DD-PBE0 on HSE06 geometries predicts that a Ga dopant on a Zr site in monoclinic ZrO$_2$ (charge +2, spin 3/2, about C1 symmetry, nucleus: O with 3 Zr at 2.18 to 2.24 Å, 2.62 Å from the atom with the most spin) (remark: a lower, rearranged state exists) has an isotropic part of the ¹⁷O hyperfine tensor of -14.5 MHz, an A$_{dip}$(¹⁷O) (A∥ = A$_{iso}$ + 2A_dip) of -39.5 MHz, a ¹⁷O quadrupole coupling constant of -13.0 MHz and a ∫(ρ↑ − ρ↓) dV over the atom's Voronoi cell of 0.775 electrons.

r2SCAN+rVV10//rev-vdW-DF2 gives the reaction 1/2 [RuCl2(CO)3]2(g) + 7 AlH3(N(CH3)3)(g) → RuAl6(s) + AlHCl2(g) + 7 N(CH3)3(g) + 3 CO(g) + 10 H2(g) (remark: this method missed its lab check, putting depositions too far uphill) a ΔE$_{elec}$ of reaction of -0.35 eV, a ΔG$_{rxn}$ (200 °C, each gas at 1 bar) of -9.14 eV, a ΔG$_{rxn}$ (300 °C, each gas at 1 bar) of -10.83 eV and a ΔG$_{rxn}$ (400 °C, each gas at 1 bar) of -12.53 eV.

LDA on r2SCAN+rVV10 geometries gives substitutional silicon at the Hf site in the 180° polarization domain wall lying on (010) in Pca2_1 HfO$_2$ (with the tetragonal pattern kept and the polar layers in register, at -2% biaxial strain across the polar axis, charge 0, defect at (0, 0, 0) of the non-polar parent's cell, one defect per 52 Å² of wall) (remark: not checked against measurements; the wall slides freely from some places; the wall is held partway through a step, so it depends on the defects' spacing) a defect binding energy at the domain wall, where positive values favour binding of 0.721 eV.

r2SCAN with HSE06 band edges gives interstitial Cr in GaAl3P4 in P-43m (an ordered alloy) (remark: a lower state may be missing; a charge may not be stable) a no-phonon line energy for electron trapping by the defect in charge state +2 of 2.08 eV, a Franck–Condon shift for electron capture at charge +2 of 0.15 eV, a ⟨ħω⟩ (e⁻ capture, initial q = +2) of 48 meV, a lower limit of the Huang-Rhys parameter for electron capture at q = +2 of 3.2, a classical energy barrier to non-radiative electron capture by the defect in charge state +2 of 6.09 eV and a photoluminescence linewidth at room temperature for recombination of a conduction-band electron with the defect in charge state +2 of 0.24 eV.

harmonic transition-state theory on RPBE//rev-vdW-DF2 gives the reaction Al(N(CH3)3)* → Al* + N(CH3)3* on Rh(111) precovered with 9.9 AlCl per nm² (1.01 nm² cell) (remark: the surface itself rearranges; the layer rearranges into a higher form than its reference, and a lower one may exist; an adsorbed state may be short-lived; the saddle has no imaginary mode on a rigid slab) a log10 of the forward rate constant in s⁻¹ at 200 °C of 8.3, a log10 of the forward rate constant in s⁻¹ at 300 °C of 9.2 and a log10 of the forward rate constant in s⁻¹ at 400 °C of 9.8.

DD-PBE0 on HSE06 geometries gives an Al dopant on a Ga site neighboring a Be dopant on a Ga site in wurtzite GaN (charge 0, spin 1/2, about Cs symmetry, nucleus: Ga with 4 N at 1.94 to 1.95 Å, 4.36 Å from the atom with the most spin, mean of 2 alike) a ⁶⁹Ga nuclear quadrupole coupling eQV_zz/h of 2.11 MHz and a ∫(ρ↑ − ρ↓) dV over the atom's Voronoi cell of 0.001 electrons.

rev-vdW-DF2 predicts that an ordered monolayer of the alkene C6H12 (Si-H* + R-CH=CH2 → Si-CH2CH2R*, R = butyl) on Si(110), with one H on each top Si atom (3.19 molecules per nm², 2 per cell) (remark: this kind of calculation missed its lab check; such tilts were far too large) has a mean polar angle of the tail axes w.r.t. the surface normal of 61 deg.

r2SCAN+rVV10 gives H-covered Mo(100) at a coverage of 20.2 H atoms/nm², starting from the clean surface (0.79 nm² cell) (remark: from a provisional projection; r2SCAN+rVV10's magnetism here may be an artefact) an arithmetic mean of the H-Mo ICOHP over added H atoms bonded to 2 Mo of -2.25 eV and an average H–Mo ICOBI of added H atoms coordinated to 2 Mo of 0.36.

r2SCAN+rVV10 gives a single Sn adatom on Os(0001) a shortest adatom–Os bond length at the global-minimum site of 2.76 Å, an adatom z coordinate at its ground-state site, with the clean surface's topmost atom at z = 0 of 2.22 Å, a QTAIM (Bader) charge at the minimum-energy site of 0.47 e, an adatom local spin magnetic moment, magnitude, by Hirshfeld analysis at the energetically most favourable site of 0.00 Bohr magnetons and a hcp−fcc hollow-site energy difference of -0.115 eV.

r2SCAN ΔSCF on r2SCAN+rVV10 geometries gives an F atom (bonded to B; accepting an H bond from O; one of 2 alike) of intact adsorbed BF3 on hydroxylated m-HfO$_2$(001) at a bridging OH coverage of 7.6 nm⁻² (coverage 0.95 per nm²) (remark: not checked against measurements) a F 1s binding energy shift relative to F bonded to B in gas-phase BF$_3$ of -3.59 eV, a F 1s BE shift, initial-state part (reference: F bonded to B in gas-phase BF$_3$) of -1.83 eV and a final-state contribution to the F 1s core-level shift relative to F bonded to B in gas-phase BF$_3$ of -1.76 eV.

r²SCAN predicts that oxygen vacancy (V_O) close to the interface between amorphous HfO$_2$ and amorphous SiO$_2$ (model 2) (0.3 Å into the amorphous HfO2 from interface 1) (remark: one site in one model; shallow levels aren't counted; a lower structure may be missing) has an energetically favored charge state with the Fermi level at the top of the valence band of amorphous HfO$_2$ of 2 e and a stable charge state at the CBM of amorphous HfO$_2$ of 0.00 e.

optB88-vdW//rev-vdW-DF2 gives atomic Cl adsorbed on Si-terminated CoSi2(111) precovered with 0.7 iPr-dad per nm² (1.49 nm² cell, iPr-dad: 1,4-diisopropyl-1,4-diazabutadiene) (remark: the same calculation in rev-vdW-DF2 missed its lab check on clean surfaces) a chemisorption or physisorption energy (negative if bound) of -3.29 eV.

r2SCAN+rVV10 gives a 6-atom Sn cluster on the bare TaC(100) surface (lowest flat-lying form) a minimum Sn–Sn distance within the cluster of 3.20 Å, a minimum distance to surface C atoms of 2.25 Å, a cluster charge by Bader (QTAIM) partitioning of 0.96 e, a cluster net spin magnetic moment from Hirshfeld analysis of 0.0 Bohr magnetons and an E$_{adh}$ (vs. isolated cluster at its as-adsorbed geometry, positive if bound) of 12.49 eV.

ωB97M-V without VV10//ωB97X-D3(BJ) predicts that gaseous Hf(OMe)4(OMe2) (name: (dimethyl ether)tetramethoxohafnium) has a dipole moment of 1.40 D.

HISS predicts that a Hf dopant on a Si site neighboring Na at an interstitial site in alpha-quartz SiO$_2$ (net spin 0 μB at charge +1 and 1 μB at charge 0) (remark: one charge is never the lowest (negative U); from an extrapolated curve; such values missed their lab check) has a lattice relaxation energy in charge state 0, starting from the relaxed structure of charge state +1 of 1.85 eV and a mean number of phonons emitted (Huang–Rhys factor) on relaxing in charge state 0 from the charge +1 geometry of 61.

r²SCAN predicts that Pt migration by the interstitial mechanism in TiTaN2 in I41/amd (an ordered alloy) (remark: not checked against measurements) has an E$_m$ along [100] of 1.27 eV, an E$_m$ (3D) of 1.42 eV, a transition-state solution energy of Pt, highest saddle, vs. elemental bulk Pt of 10.08 eV, an energy of the true interstitial relative to the lowest-energy configuration, in which it occupies a host site of 0.45 eV and an interstitial migration energy E$_m$ along a path that never takes a substitutional site of 0.82 eV.

PBEsol on HSE06 geometries gives Y on La's site in hexagonal La2O3 in P-3m1 (charge +1, spin 1/2, about C1 symmetry, nucleus: Y with 7 O at 2.19 to 2.92 Å, part of the defect, 2.92 Å from the atom with the most spin) a ∫(ρ↑ − ρ↓) dV over the atom's Voronoi cell of -0.004 electrons.

RPBE//rev-vdW-DF2 gives HI* + O* → OH* + I* on the mixed silicon–titanium-terminated (0001) surface of Ti$_5$Si$_3$ (remark: the program warned about an electronic state; an adsorbed atom has sunk below the surface; the barrier may be far too high, as the path may not begin at the reactant's lowest pose) a barrier height from the separately adsorbed reactants of 0.29 eV.

harmonic transition-state theory on optB88-vdW//rev-vdW-DF2 gives SiH$_2$Cl$_2$(ads) → SiHCl$_2$(ads) + H(ads) on Si-terminated IrSi(011), axes b < a < c, at an Ir precoverage of 19.1 nm⁻² (1.57 nm² cell) (remark: the same calculation in rev-vdW-DF2 missed its lab check on clean surfaces' barriers; the surface itself rearranges; it may split as it lands; the saddle is mainly another motion than the bond's breaking) a log10 of the forward rate constant in s⁻¹ at 200 °C of 11.4, a log10 of the forward rate constant in s⁻¹ at 300 °C of 11.5 and a log10 of the forward rate constant in s⁻¹ at 400 °C of 11.6.

PBEsol on HSE06 geometries gives a Ti dopant on a Si site neighboring F at an interstitial site in 4H-SiC in P6$_3$mc, No. 186 (4H polytype, charge 0, spin 1/2, on the quasi-cubic site of Si, about Cs symmetry, nucleus: Ti with 1 F at 1.87 Å, 4 C at 1.99 to 2.20 Å and 3 Si at 2.53 to 2.58 Å, part of the defect and with the most spin) (remark: this charge is never the stable one) a ∫(ρ↑ − ρ↓) dV over the atom's Voronoi cell of 0.458 electrons.

LAK on r2SCAN geometries predicts that a Ga atom (bonded to 4 O; 1.75 Å from the defect) at an O vacancy (charge +2; the missing O was bonded to 3 Ga; nearest metals Ga at 1.8 Å, Ga at 2.1 Å, Ga at 2.4 Å, Ga at 2.8 Å and Ga at 3.3 Å) in a-Ga$_2$O$_3$ (remark: such values missed their lab check; a learned potential made the glass; the structure isn't a minimum in HSE06; includes a lasting rearrangement of the glass) has a NQCC C_Q for Ga-71 of 20.3 MHz.

r2SCAN+rVV10 predicts that Y/P co-substituted Pca2₁ HfO$_2$ (Y on 3.12% of cation sites, P on 3.12% of cation sites) (stress-free, one quasi-random Hf30YPO64 cell) has a Q$_{Bader}$(Y), mean of 2.25 e, a Q$_{Bader}$(Hf), mean of 2.73 e, a Q$_{Bader}$(P), mean of 3.83 e and a Q$_{Bader}$(O), mean of -1.38 e.

rev-vdW-DF2 gives the step MoCl$_4$* + Si* → MoCl$_3$* + SiCl* on Si-terminated Mo$_3$Si(110) at a pre-existing Si coverage of 8.9 per nm² (1.35 nm² cell) (remark: this method missed its lab check on clean surfaces' barriers) a barrier height from the separately adsorbed reactants of 0.61 eV and a change in apparent activation energy relative to the clean surface, both measured from the gas phase of 1.40 eV.

HSE06-D3(BJ)//r2SCAN+rVV10 with a ωB97M-V cluster correction predicts that the reaction C2H4(g) → C2H4* (addition to dangling bonds; one C atom bonds to each site) at the two atoms of one dimer (bare Ge and bare Ge) on otherwise Cl-covered Ge(001)-2×1 (2.56 nm² cell) (remark: not checked against measurements) has an E$_{ads}$ of the unreacted molecule (negative = bound) of -1.08 eV and an overall reaction energy, from the separated reactants to the product of -1.70 eV.

ωB97M-V/SMD//B3LYP-D4 predicts that the aqueous cleavage of the Si-N bond of SiF3-NHSi(CH3)3 (a cluster model of SiCN) by HF2⁻ (3 further explicit waters, etchant at 1 mol/L, associative path) (remark: this method missed its lab check) has a free energy of the fourth transition state (Si–N bond breaking with hydrogen transfer) with respect to the isolated reactants at 25 °C of -15.1 kJ mol⁻¹ and a Gibbs free energy of the product complex relative to the separated reactants at 25 °C of -86.1 kJ mol⁻¹.

optB86b-vdW gives an antiparallel bilayer of MgCl2 on GaS in AbbA BaC stacking (sites lettered from the bottom, anions in capitals, strained to a common lattice) (remark: not checked against measurements) a vacuum-aligned VBM (upper-side vacuum) of -6.279 eV and an E$_{CBM}$ − E$_{vac}$ (top side) of -3.805 eV.

harmonic transition-state theory on rev-vdW-DF2 predicts that the reaction Al(acac)(CH3)* → Al(acac)* + CH3* on Al/Cu-terminated θ-CuAl2(101) (acac: acetylacetonate) (remark: this method missed its lab check on barriers) has a log10 of the forward rate constant in s⁻¹ at 200 °C of 3.0, a log10 of the forward rate constant in s⁻¹ at 300 °C of 4.8, a log10 of the forward rate constant in s⁻¹ at 400 °C of 6.0 and a 300 °C reverse rate constant per site at unit coverages, log10(k/s⁻¹) of 10.2.

rev-vdW-DF2 gives Ta adatom on Al-precovered (6.5 per nm²), Al-terminated Al$_3$Ta(110) (1.4 nm² cell) (remark: this method missed its lab check on clean surfaces; an adsorbed state may be short-lived) a formation energy relative to Ta(s) of 1.60 eV and a ΔE$_{ads}$ relative to the clean surface (positive = weaker adsorption) of -0.60 eV.

harmonic transition-state theory on RPBE//rev-vdW-DF2 predicts that the reaction Ni(EtCp)2* → Ni(cyclo[C(CHCH3)CHCHCHCH])(EtCp)* + H* on Ni/Si-terminated NiSi(111) precovered with 3.9 I per nm² (1.54 nm² cell) (remark: the layer rearranges into a higher form than its reference, and a lower one may exist; any barrier to entering the layer is left out; may be too fast, as any rise to the separated fragments isn't counted) has a log10 of the reactive uptake coefficient at 300 °C, excluding site blocking by the layer of -17.7.

LAK on r2SCAN geometries gives an O atom (bonded to 3 In and 1 Ga; 3.91 Å from the defect) at interstitial H (charge -1; as H on metal; nearest metals In at 1.9 Å, In at 1.9 Å, In at 2.4 Å, In at 3.1 Å and In at 3.2 Å) in amorphous oxide of In and Ga in the atomic ratio 3:1 (remark: such values missed their lab check; a learned potential made the glass; usually not the lowest form at this charge) a ¹⁷O C_Q of 1.99 MHz.

HISS predicts that an O vacancy plus H close to the interface between orthorhombic-phase Hf$_{0.5}$Zr$_{0.5}$O$_2$(100) and amorphous SiO$_2$ (0.7 Å into the orthorhombic Hf0.5Zr0.5O2 from interface 1) (remark: one site in one model; the defect moves or rebonds away from this site; the passivant doesn't stay bonded at the defect; includes a wider rearrangement of the stack; its depth differs with its charge; not checked against measurements) has a ΔE$_{pass}$ vs. H$_2$ molecules (exothermic < 0), E$_F$ at midgap of o-Hf$_{0.5}$Zr$_{0.5}$O$_2$ of -0.81 eV.

r²SCAN predicts that tin-doped Hf$_{0.5}$Zr$_{0.5}$O$_2$ in the polar Pca2_1 phase, Sn on 6.25% of cation sites ((111) film at -2% biaxial strain, one quasi-random Hf15Zr15Sn2O64 cell) (remark: not checked against measurements) has a mean static relative permittivity at constant strain of 22.1, an ε$_{zz}$^S (static, z along the film normal) of 23.3, a mean electronic dielectric constant of 4.87, an ε$_a$ at fixed strain (static, long axis) of 19.2, a static dielectric constant along b at fixed strain of 23.3 and a low-frequency dielectric constant along [001], the polar axis, at constant strain of 23.7.